First-principles data

Crystal; Space group; System; Functional; Remark; Result
trigonal sodium hexachloromolybdate(III) (Na3MoCl6); P-31c; Mo-site Nb, 1 in 4; r2SCAN+rVV10; doubtful: the run may have ended in a false, metastable or unconverged electronic or spin state; substitution energy E_sub -0.81 eV
cubic Ta7Nb5Cr4; P-43m; -; PET-OMat-S (machine-learned potential); -; atomic volume 16.6 Å^3/atom
tetragonal Sc5AgS8; I-4m2; S-site Se (next to 4 Sc), 1 in 16; BEEF-vdW; doubtful: it includes the strain energy of another functional's geometry; substitution energy E_sub 0.52 eV
orthorhombic KMgTlSiTe4; I222; Te-site Br, 1 in 16; r2SCAN; -; substitution energy E_sub -0.22 eV
cubic Fr2CuF6; Fm-3m; -; r2SCAN-L; -; "density of states within about 0.4 eV of the Fermi energy 0.317 states/eV per atom; spin polarization near the Fermi level 96.95 %; highest spin magnetic moment among all atomic sites 0.511 Bohr magnetons"
tetragonal SrMgIn3 (100) surface; I-4m2; 4.7 Å film; HSE06; doubtful; work function φ 3.41 eV
rhombohedral Ca2BiSbO6; R-3; O-site S, 2.38% S; HSE06; -; "calculated widest gap in the density of states around EF 3.606 eV; calculated HOMO-LUMO gap 3.606 eV"
trigonal Sc6SnPbS; P3m1; -; SOGGA; -; formation energy per atom -0.76 eV atom⁻¹
trigonal BaMgAu2Zn2 (10-10) surface; P-3m1; 11.7 Å film; HISS; -; work function φ 3.93 eV
Na2HgSnSe4; I-4; Ag substituting for Hg, 1 in 4; TM; -; "calculated widest gap in the density of states around EF 0.795 eV; calculated HOMO-LUMO gap 0.218 eV"
tetragonal Ta3VPd4; I4mm; -; PBEsol; -; calculated band gap Eg 0.00 eV
tetragonal LiFeCl4; I-4; -; r2SCAN; -; "unit-cell edge length a 5.521 Å; unit-cell edge length c 10.38 Å; D_calc 2.148 g/cm3; mean NN distance 2.229 Å; shortest interatomic distance d_min 2.201 Å"